First-principles data

carbon, ultrathin sheet; GGA-PBE; E_vac − E_F 4.25 eV
rhombohedral CNScTi (11-20) surface (R3m), d_slab = 9.4 Å; GGA-PBE; E_vac − E_F 3.48 eV
orthorhombic Ge2NiPd (010) surface (Pmc21), d_slab = 18.0 Å; GGA-PBEsol; E_vac − E_F 4.38 eV
tetragonal As2FeKNi (100) surface (I-4m2), d_slab = 3.8 Å; GGA-PBE (remark: doubtful); E_vac − E_F 4.33 eV
hexagonal Hg2La (11-20) surface (P6/mmm), d_slab = 12.5 Å; WC; E_vac − E_F 3.90 eV
PdNiSi2 (Pmn21), (100) surface, 3.4 Å film; r²SCAN; E_vac − E_F 4.73 eV
AgCu2Sn (Cmcm), (001) surface, 8.8 Å film; GGA-PBEsol; E_vac − E_F 4.57 eV
orthorhombic C3Hf2Zr (001) surface (Immm), d_slab = 9.8 Å; LDA; E_vac − E_F 3.78 eV
hafnium diselenide, neutral Hf vacancy in a sheet, cell size N_atoms = 36; LDA; E_vac − E_F 6.31 eV
Co, (001) film, about 14 Å thick, with Fe for the outermost Co; GGA-PBEsol; E_vac − E_F 4.85 eV
monoclinic NbS6W2 (Cm), ultrathin sheet, 1-layer-thick film; rev-vdW-DF2; E_vac − E_F 5.95 eV
B2 TiZn (110) surface, d_slab = 13.1 Å; r²SCAN; E_vac − E_F 4.71 eV